DFT results

[r2SCAN] Cu3Sn [Pmmn], D0a structure, axes b < c < a, in shear on (010) along [001], other stresses relaxed: interatomic distance of the Cu-Cu neighbours stretched most by the load at 12.2% strain in shear = 2.912 angstrom, interatomic distance of the Cu-Cu neighbours stretched most by the load at 13.1% strain in shear = 2.952 angstrom, interatomic distance of the Cu-Cu neighbours stretched most by the load at 14% strain in shear = 2.994 angstrom